Calculated properties

Compound; Symmetry; System; Functional; Remark; Result
Au-Ag compound AuAg3; Cmmm; [010], [100] shear strain component = +1.2%; PBEsol; -; electronic DOS in a window of about ±0.2 eV centered on the Fermi energy 0.276 states/eV per atom
Bi4As (bismuth arsenide); I4/mmm; -; PBE; -; "calculated density 10.23 g/cc; nearest-neighbor distance averaged over all atoms 3.221 Å; lattice parameter along the a axis 3.835 Å; lattice constant c 20.10 Å; ⟨d⟩ from the As site to its 8 NNs 3.169 Å"
Pb2SnTiO6 (lead tin titanium oxide); R3m; -; PBE; -; total-energy difference E − E_P4/mmm -28.65 meV per atom
TiVO4; I-4m2; started as Imm2; PET-OMat-S (machine-learned potential); -; cell volume per atom 11.6 Å^3/atom
Si2GeN4; P21/m; +3.6% shear strain between [100] and [010]; PBE; -; "nearest-neighbor distance averaged over all atoms 1.757 Å; minimum first-shell distance around N 1.741 Å; longest N–X distance (X = first-shell neighbor) 1.866 Å"
Sr2HfZrO6 (strontium hafnium zirconium oxide); Fm-3m; -; PBEsol; doubtful; harmonic mean of the directional hole effective masses 1.245 m_e
SnTi2S6 (tin titanium sulfide); P-3m1; -; PBE+D3(BJ); -; elastic stiffness constant C44 13.30 GPa
AuAlO2 (gold aluminum oxide); P3m1; -; PBE; doubtful: it relaxed to a cell whose proportions differ from the given one's by over 8%; "electronic DOS in a window of about ±0.2 eV centered on the Fermi energy 0.590 states/eV per atom; average electron speed at the Fermi level 1.462 10⁵ m/s"
ordered AlAs0.5Sb0.5; R3m; +1% [11-20] uniaxial strain; PET-MAD-S 1.6 (machine-learned potential); -; "E_strain 0.609 meV per atom; uniaxial tensile stress (negative in compression) 0.776 GPa"
trigonal iridium ditelluride; -; -1.5% (11-20) biaxial strain; rev-vdW-DF2; -; "electronic DOS in a window of about ±0.2 eV centered on the Fermi energy 0.635 states/eV per atom; average electron speed at the Fermi level 5.226 10⁵ m/s; E_strain 3.225 meV per atom; ⟨σ∥⟩ (tension positive) -1.470 GPa"
HfZrTi2S8 (hafnium zirconium titanium sulfide); Pm; -3.6% (001) biaxial strain; PBEsol; -; "longest S–X distance (X = first-shell neighbor) 2.891 Å; out-of-plane strain normal to (001) 4.130 %"
Ga2PAs; Cm; -; r2SCAN; -; "minimum first-shell distance around P 2.356 Å; longest P–X distance (X = first-shell neighbor) 2.383 Å"